DFT results

At the r2SCAN on HSE06 geometries level, Sn replacing In next to the In vacancy in IGZO (InGaZnO4) (P2/m) (Ga and Zn ordered in rows, charge -1, spin 1/2, on the In site with 6 O at a mean 2.19 Å and the In site with 6 O at a mean 2.19 Å, about C1 symmetry, nucleus: In with 6 O at 2.13 to 2.22 Å, 5.06 Å from the atom with the most spin) shows a NQCC of ¹¹⁵In of 144 MHz and a Voronoi spin population of the atom of 0.000 electrons.